DFT results

Compound, Symmetry, Method, Remark, Electron mass in the heaviest direction [mₑ]
NaBa2PuO6, P21/c, DFT-r2SCAN, or more, 50